With HSE06, we obtain for Si substituting for Ga (site 4 of 5) in Ga5Al3N5P3 (P3m1) (1 in 15) a DOS near EF (about ±0.4 eV) of 0.072 states/eV per atom. With PBEsol, we obtain for a Fe atom occupying a Co lattice site (FeCo) in trigonal CoAuSn2 (P-3m1, trigonal) (1 of 9 replaced) a DOS near EF (about ±0.4 eV) of 0.617 states/eV per atom, a spin polarization P close to the Fermi level of -5.79 % and a largest local magnetic moment (spin contribution) of 1.516 Bohr magnetons. With HSE06, we obtain for hexagonal Ni7Sn (P-6m2, hexagonal) a DOS near EF (about ±0.4 eV) of 0.292 states/eV per atom, a spin polarization P close to the Fermi level of -14.11 % and a largest local magnetic moment (spin contribution) of 0.978 Bohr magnetons. Calculations on a neutral B vacancy (site 2 of 5) in InB5N4As2 (Cm) (36-atom cell) with PBEsol yield a DOS near EF (about ±0.4 eV) of 0.079 states/eV per atom. Calculations on a Sn atom occupying a Ge lattice site (SnGe) in tetragonal BaMg2AgGe (I4mm, tetragonal) (1 of 5 replaced) with LAK yield a DOS near EF (about ±0.4 eV) of 0.423 states/eV per atom. Calculations on neutral interstitial Y (Y_i) in tetragonal Y2Ru3CoSi4 (P-4m2, tetragonal) (30-site supercell) with WC yield a DOS near EF (about ±0.4 eV) of 0.479 states/eV per atom. With LDA, we obtain for In substituting for Al (next to 4 Al, 2 Nb and 6 Ti) in Ti2NbAl3 (Cmmm) (1 in 18) a DOS near EF (about ±0.4 eV) of 0.708 states/eV per atom. Calculations on a Fe atom occupying an In lattice site (FeIn) in L12 Pt3In (Pm-3m, cubic) (1 of 8 replaced) with AM05+SOC yield a DOS near EF (about ±0.4 eV) of 0.716 states/eV per atom, a largest local magnetic moment (spin contribution) of 3.322 Bohr magnetons and a largest absolute orbital contribution to an atom's magnetic moment of 0.042 Bohr magnetons. With HSE06, we obtain for a Li atom occupying an Au lattice site (LiAu) in tetragonal Nb3Au2 (I4/mmm, tetragonal) (1 of 10 replaced) a DOS near EF (about ±0.4 eV) of 0.488 states/eV per atom. With HSE06, we obtain for triclinic LaPdZn11 (P-1, triclinic) a DOS near EF (about ±0.4 eV) of 0.287 states/eV per atom. Calculations on orthorhombic YbPdIr (Imma, orthorhombic) with r2SCAN-L yield a DOS near EF (about ±0.4 eV) of 0.568 states/eV per atom. Calculations on orthorhombic Ta3WAl12 (Immm, orthorhombic) with r2SCAN yield a DOS near EF (about ±0.4 eV) of 0.248 states/eV per atom and an energy relative to the composition-weighted average of TaAl3 and WAl3 in their I4/mmm forms of -5.768 meV per atom. Calculations on Cl substituting for Te (5-fold site) in Sc3Te4 (Cmmm) (1 in 16) with HSE06 yield a DOS near EF (about ±0.4 eV) of 0.347 states/eV per atom. With HSEsol, we obtain for tetragonal WFeCo2 (P4/mmm, tetragonal) a DOS near EF (about ±0.4 eV) of 0.292 states/eV per atom. With r2SCAN, we obtain for rhombohedral Hf5TiNbN7 (R3m, rhombohedral) a DOS near EF (about ±0.4 eV) of 0.335 states/eV per atom. Calculations on tetragonal Mo3B2 (P4/mbm, tetragonal) with r2SCAN-L yield a DOS near EF (about ±0.4 eV) of 0.516 states/eV per atom. With r2SCAN+SOC, we obtain for Ti substituting for Hf in MgHfZrPd (P4mm) (1 in 8) a DOS near EF (about ±0.4 eV) of 0.553 states/eV per atom. Calculations on monoclinic W2STe3 (Pm, monoclinic) with LAK yield a DOS near EF (about ±0.4 eV) of 0.188 states/eV per atom. With r2SCAN+SOC, we obtain for a neutral vacancy on the Ga sublattice (VGa) (10-fold site) in rhombohedral BaIr2PdGa4 (R-3m, rhombohedral) (32-site supercell) a DOS near EF (about ±0.4 eV) of 0.401 states/eV per atom. Calculations on a Si atom occupying a Ga lattice site (SiGa) (10-fold site) in rhombohedral Mg6Ga5N (R-3c, rhombohedral) (1 of 10 replaced) with HSE06 yield a DOS near EF (about ±0.4 eV) of 0.249 states/eV per atom. Calculations on a neutral Fe-on-Co antisite (next to 4 Co, 2 Fe, 2 Mn and 4 Ni) in MnFe2Co3Ni6 (P2/m) (24-atom cell) with LDA yield a DOS near EF (about ±0.4 eV) of 1.190 states/eV per atom, a spin polarization P close to the Fermi level of -2.23 %, a total spin magnetic moment of the cell of 29.97 Bohr magnetons and a largest local magnetic moment (spin contribution) of 2.614 Bohr magnetons. Calculations on monoclinic Ta3WSe8 (Cm, monoclinic) with r2SCAN yield a DOS near EF (about ±0.4 eV) of 0.422 states/eV per atom. Calculations on cubic ScNi4Au (F-43m, cubic) with r2SCAN yield a DOS near EF (about ±0.4 eV) of 0.985 states/eV per atom, a modulus of rigidity (Hill average) of 87.83 GPa, a Young's modulus (Voigt–Reuss–Hill average) of 227.1 GPa, an elastic tensor component C11 of 288.3 GPa, an elastic tensor component C12 of 129.7 GPa and an elastic tensor component C44 of 94.05 GPa. With PBEsol, we obtain for monoclinic Ti5FeN6 (C2/m, monoclinic) (remark: not the ground state) a DOS near EF (about ±0.4 eV) of 0.424 states/eV per atom, a spin polarization P close to the Fermi level of -5.25 %, a modulus of rigidity (Hill average) of 177.9 GPa, a Young's modulus (Voigt–Reuss–Hill average) of 442.0 GPa, a largest local magnetic moment (spin contribution) of 3.010 Bohr magnetons and a ν (Hill average) of 0.242.